- hexagonal close-packed Mg: PBE+D3 lowest optical phonon at the zone centre (negative if imaginary) 124.5 cm⁻¹